amorphous In-Zn oxide (In:Zn = 1:3), Zn atom (bonded to 4 O; 2.51 Å from the defect) at an O vacancy holding one H (charge +1; as H on metal; the missing O was bonded to 1 In and 3 Zn; nearest metals Zn at 1.8 Å, In at 2.1 Å, Zn at 2.5 Å, Zn at 2.6 Å and Zn at 2.9 Å) by HSE06 on r²SCAN geometries (remark: such values missed their lab check; a learned potential made the glass; the sign means little, as η is near 1) -> quadrupole coupling C_Q of ⁶⁷Zn -27.3 MHz
amorphous phase of In-Ga-Zn-O with 3:2:1 cation stoichiometry, In atom (bonded to 5 O at 2.08 to 2.43 Å), non-defective cell, melt-quench realization 4 by r²SCAN with semicore states (remark: such values missed their lab check, which had only other elements; a learned potential made the glass) -> quadrupole coupling C_Q of ¹¹⁵In -293 MHz
the gas-phase reaction MoH2Cp2 + SiH(NH2)3 → MoH3Cp + Si(NH2)3(cyclo[CHCHCHCHCH]), second reactant: a molecular model of a hydride on nitride; surface modeled: silicon nitride by ωB97X-D3(BJ) -> Mo-H distance (new bond in the first product) 1.71 Å, Mo-H Mayer bond order (new bond in the first product) 0.91, Hirshfeld charge on the Mo in the first product 0.40 e, Si-C distance (new bond in the second product) 1.91 Å, Si-C Mayer bond order (new bond in the second product) 0.92, Hirshfeld charge on the Si in the second product 0.45 e
wurtzite AlN (space group P63mc), Sc on Al's site next to interstitial H, in its lowest form at each charge by hybrid DFT (HSE06) (remark: not checked against measurements) -> transition level above the valence band top at a hydrostatic volume change of -1.5% (+1/-1) 3.217 eV, transition level above the valence band top at a hydrostatic volume change of +1.5% (+1/-1) 3.179 eV, transition level above the valence band top at -2% biaxial strain in the (001) plane (+1/-1) 3.366 eV, transition level above the valence band top at +2% biaxial strain in the (001) plane (+1/-1) 3.014 eV, transition level above the valence band top at -1% strain under uniaxial stress along [100] in the most favourable orientation (+1/-1) 3.228 eV, transition level above the valence band top at +1% strain under uniaxial stress along [100] in the most favourable orientation (+1/-1) 3.164 eV
diamond-cubic Ge, phosphorus-vacancy complex (VGe–PGe), at the experimental lattice constants, 0 charge state, spin-1/2, near-Cs symmetry by hybrid DFT (HSE06) (remark: probably depends on the cell's size; sensitive to the k-mesh) -> net spin on all the Ge atoms 0.99 electrons, net spin on all the P atoms 0.01 electrons
zinc-blende GaSb (space group F-43m), Cu on Ga's site, charge -2, atom: Sb with 1 Cu at 2.52 Å and 3 Ga at 2.63 Å, 2.5 Å from the defect by PBEsol ΔSCF on r²SCAN geometries (remark: such values missed their lab check, which had only other elements; one k-point can split like atoms by about 0.3 eV; less sure, as charge may have moved towards the hole) -> core-level Sb 3d binding-energy shift (relative to the perfect crystal) -0.68 eV
SiO2(101) surface (α-cristobalite) bearing 4.9 OH/nm² as single silanols, reaction O-Ni(acac)* + H2 → O-NiH* + Hacac (co-reactant's ligand exchange; following O-H* + Ni(acac)2 → O-Ni(acac)* + Hacac; the grafted Ni is bonded to one O and one OH of the surface), surface supercell of 1.63 nm² by RPBE//r²SCAN+rVV10 (remark: r2SCAN+rVV10 missed its lab check on barriers) -> activation barrier (from the adsorbed state) 1.36 eV, transition-state energy (relative to the separated reactants) 1.47 eV, reverse barrier (from the adsorbed products) 0.28 eV, overall barrier (largest rise from any state to a later one, desorption included) 1.47 eV
CHCCCHO* dissociation to CHCCCO* + H* at the (100) surface of iridium by rev-vdW-DF2 (remark: not checked against measurements) -> reaction energy (each species adsorbed separately) -0.18 eV
adsorbate-free Al(111), Cl atom (in Cl3Ti; bonded to Ti, and to Al of the surface; one of 2 alike) of the adsorbed product of the step TiCl4 → TiCl3* + Cl*, surface coverage 0.91 nm⁻² by r²SCAN on r²SCAN+rVV10 geometries (remark: the product may have lower forms) -> Bader charge of Cl (ground state) -0.73 e, Bader charge of Cl (with the core hole, counting its charge) -0.10 e, adsorbate's gain of Bader electrons with the core hole (which overstates the charge transfer) 0.64, range of the initial-state Cl 2p3/2 shifts over the like atoms (highest less lowest) 0.07 eV
cubic Y2O3, hydrogen–germanium defect pair (H_i–Ge_Y), S = 1/2 center of charge +1 and roughly C1 symmetry, on the Y site coordinated by 6 O at 2.28 Å on average by hybrid DFT (HSE06) (remark: this charge is never the stable one) -> net spin on all the Ge atoms 0.35 electrons, net spin on all the H atoms 0.16 electrons, net spin on all the O atoms 0.47 electrons, net spin on all the Y atoms 0.02 electrons
thermal ALD of Pt on Pt(111) using Pt(CH3)2(COD) followed by N2O, doses: 10 Pa for 2 s then 100 Pa for 10 s, with 5 s purges, cod: 1,5-cyclooctadiene by a mean-field microkinetic model on r²SCAN+rVV10//rev-vdW-DF2 (worse than guessing on published processes) (remark: this model missed its lab check; the precursor already loosens a ligand as it lands; the model has no sink for the precursor's carbon, so any that stays limits growth; no growth of Pt, with solid C favoured; that may be false, as this functional puts deposition too far uphill) -> net Pt growth per cycle (100 °C) 0.00 atoms/nm², net Pt growth per cycle (200 °C) 0.00 atoms/nm², net Pt growth per cycle (300 °C) 0.15 atoms/nm²
organosilicate glass (SiCOH) with CH2 as a quarter of its bridges (modelled as Si32C16O48H32), reaction Si-C + HBr → Si-Br + H-C of one molecule with one Si-C bond, at one 1.87 Å bond picked for a low product, with the attacked Si bonded to 2 O and 2 C, and the leaving C to 2 H and 2 Si at angles of 103°, 114° and 116° to the bond by PBE0-D3(BJ) on r²SCAN+rVV10 geometries (remark: not checked against measurements; the glass is a bond-switching model) -> energy of the molecule beside the bond before it reacts (relative to the free gas and the empty glass) -0.46 eV
Hacac adsorbed on Co/Si-terminated CoSi2(110), Hacac: acetylacetone (enol) by rev-vdW-DF2 -> shortest bond from adsorbate C to surface Si 1.95 Å, shortest bond from adsorbate O to surface Si 1.75 Å, shortest bond from adsorbate C to surface Co 2.06 Å, longest C-C bond length within the adsorbate 1.54 Å, longest C-O bond length within the adsorbate 1.50 Å
Si(111) terminated with one H per outermost Si atom, etch step (*Si)SiHF2 + H(g) → *Si• + SiH2F2(g) (H• breaking the last Si-Si back bond), cell area 1.15 nm² by RPBE//r²SCAN+rVV10 (remark: r2SCAN+rVV10 missed its lab check on barriers; no saddle was found; semilocal DFT tends to lower or remove radicals' barriers) -> overall barrier (largest rise from any state to a later one, desorption included) 0.00 eV
elementary step SiH2Cl2* → SiHCl2* + H* on the Si-precovered (7.6 per nm²) Si-terminated IrSi(011) surface, axes b < a < c, A = 1.57 nm² by RPBE//rev-vdW-DF2 -> energy of the transition state relative to the gas-phase reactant 0.54 eV, energy of the transition state less that on the clean surface, both relative to the gas 0.17 eV
a parallel bilayer of GaSe sliding from AbbA BccB to AbbA CaaC stacking, under a vertical pressure of 2 GPa, sites lettered from the bottom, anions in capitals by rev-vdW-DF2 (remark: not checked against measurements; sensitive to the choice of valence shells) -> sliding barrier 32.29 meV per unit cell, sliding barrier per area 2.606 meV/Å², peak interlayer shear stress 597 MPa